AlCuNi(010) surface [Imm2, orthorhombic], thickness t = 6.6 Å | r2SCAN (remark: doubtful: it includes the strain energy of another functional's geometry) | surface energy γ: 2.1 J m-2
CdPbSnTe3 [P3m1, trigonal] | r2SCAN | a-axis length: 4.486 Å | lattice parameter c: 10.92 Å | density: 7.162 g cm⁻³ | average nearest-neighbor distance: 3.133 Å | shortest interatomic distance: 3.060 Å